DFT results

MgTi3C2N2 (P4/mmm) was studied in r2SCAN, where its formation energy equals -1.17 eV per atom.

Ti6Ta3Sn4C6 (R-3m) was studied in r2SCAN, where its formation energy equals -0.75 eV per atom.